Calculated properties

| formula | symmetry | functional | lowest Γ-point optical vibrational wavenumber [1/cm] | highest optical phonon frequency for q → 0 including the nonanalytic term [1/cm] |
|---|---|---|---|---|
| tetragonal rubidium tin chloride (RbSn2Cl5) | No. 140 | r2SCAN+rVV10 | -10 | 264 |